{"compound": "Y3Sc3RhPbSi", "space_group": "P-6", "system": "(0001) in-plane biaxial strain of -1.2%", "method": "r²SCAN", "strain energy E_s [meV/atom]": 2.491, "mean in-plane stress σ_∥ (positive = tensile) [GPa]": -1.253}
{"compound": "Nb2MoO8", "space_group": "Cmm2", "system": "-2.4% [010] uniaxial strain", "method": "GGA-PBEsol", "strain energy E_s [meV/atom]": 7.209, "applied uniaxial stress (σ > 0 for tension) [GPa]": -6.721}
{"compound": "RuCuAl4", "space_group": "P4/mmm", "system": "(001) in-plane biaxial strain of +2.25%", "method": "r²SCAN", "remark": "doubtful", "strain energy E_s [meV/atom]": 8.274}
{"compound": "MgLa3Ru", "space_group": "Pm-3m", "system": "(001) in-plane biaxial strain of +0.5%", "method": "PET-MAD-S 1.6 (machine-learned potential)", "strain energy E_s [meV/atom]": 0.222, "mean in-plane stress σ_∥ (positive = tensile) [GPa]": 0.209}
{"compound": "Co6PtGe4", "space_group": "P3m1", "system": "(0001) in-plane biaxial strain of +1.5%", "method": "PET-OMat-S (machine-learned potential)", "strain energy E_s [meV/atom]": 4.311, "mean in-plane stress σ_∥ (positive = tensile) [GPa]": 3.442}
{"compound": "CoPt2", "space_group": "I4/mmm", "system": "(001) in-plane biaxial strain of -1%", "method": "MEAM (force field)", "strain energy E_s [meV/atom]": 2.616, "mean in-plane stress σ_∥ (positive = tensile) [GPa]": -3.053}
{"compound": "MgCd2Zn2O5", "space_group": "P1", "system": "(001) in-plane biaxial strain of -1%", "method": "r²SCAN", "strain energy E_s [meV/atom]": 0.774, "mean in-plane stress σ_∥ (positive = tensile) [GPa]": -0.875}
{"compound": "Ti8AgPdZn2", "space_group": "I4/mmm", "system": "+1% [001] uniaxial strain", "method": "PET-MAD-S 1.6 (machine-learned potential)", "remark": "doubtful: it relaxed to a cell whose proportions differ from the given one's by over 8%", "strain energy E_s [meV/atom]": 0.271, "applied uniaxial stress (σ > 0 for tension) [GPa]": 0.410}